Computed values

At the r²SCAN shifted to the HSE06 gap level, monoclinic HoKO$_{12}$P$_4$ in C2/c shows a long-wavelength refractive index of 1.61, a high-frequency dielectric constant ε$_∞$ of 2.59, a refractive index at 589 nm of 1.62, a birefringence Δn at long wavelengths of 0.027, a Δn at 589 nm of 0.028 and an Abbe number of 81.